Simulation summary

We ran DFT (r2SCAN) on the (110) face of orthorhombic Ti₃CN₂ in Cmcm, orthorhombic (t_film = 8.0 Å) and found that its surface energy is 2.23 J/m².